Q: What does r2SCAN on HSE06 geometries give for a vacancy on the indium sublattice (V<sub>In</sub>) in bixbyite indium oxide (charge -2, spin 1/2, on the In site with 6 O at a mean 2.19 Å, about C1 symmetry, nucleus: In with 6 O at 2.07 to 2.28 Å, 2.28 Å from the atom with the most spin) (remark: this charge is never the stable one)?
A: The indium-115 quadrupole coupling constant eQV_zz/h is -113 MHz and the integrated spin magnetization in the atom's Voronoi volume is -0.006 electrons.

Q: What does PBEsol on HSE06 geometries give for the tungsten–vacancy complex (W<sub>In</sub>–V<sub>Ga</sub>) in IGZO (P2/m) (Ga and Zn ordered in rows, charge +1, spin 1/2, on the In site with 6 O at a mean 2.19 Å, about C1 symmetry, nucleus: In with 6 O at 2.14 to 2.21 Å, 4.85 Å from the atom with the most spin) (remark: not fully relaxed)?
A: The indium-115 quadrupole coupling constant eQV_zz/h is 203 MHz and the integrated spin magnetization in the atom's Voronoi volume is 0.000 electrons.